Simulation summary

At the r2SCAN+rVV10 level, a top Li atom (originally bonded to 5 F) carrying 1 py (py = pyridine) on LiF(100) (surface area of 1.18 nm² per cell) shows a Bader partial charge on the lithium atom of 0.91 e, a total Bader charge of the ligands of 0.01 e, an outward atomic displacement of Li of 0.23 angstrom, a shortest bond length between the Li atom and the surface of 2.02 angstrom and a number of surface bonds retained by the Li atom of 5.

At the HSE level, interstitial lithium within the layer of free-standing single-layer 2H-MoSe2 (remark: the same atoms are lower as another defect; such sites, shapes and spins missed their lab check) shows a Bader net charge on lithium in charge state -2 of 0.79 e.

According to r²SCAN, a Li-for-Ge substitution (Li_Ge) in ordered Ge0.25Si0.75 (P-4m2, no. 115) (atomically ordered alloy) (remark: may be far off, from a poor partition) has a Q_Bader(Li), q = -2 of 0.81 e.

At the r2SCAN+rVV10 level, interstitial Li in h-BN (P63/mmc) shows a Q_Bader(Li), q = +1 of 0.89 e.

At the r2SCAN+rVV10 level, a Li-for-W substitution (Li_W) in 2H-tungsten disulfide (remark: this charge state isn't settled) shows a Q_Bader(Li), q = -1 of 0.88 e, a Q_Bader(Li), q = -2 of 0.88 e and a Q_Bader(Li), q = -3 of 0.88 e.